* SnGeSiN4 in Pm: PBE+D3(BJ) (remark: doubtful) direction-averaged hole mass mh (harmonic mean) 3.283 m₀
* ZrSiC2 in No. 156: HSEsol calculated energy gap 1.1 eV
* AuGa2 in No. 164: GGA-PBE K0 65 GPa
* Al2B3N4P in No. 44: revTPSS (remark: doubtful) direction-averaged hole mass mh (harmonic mean) 0.401 m₀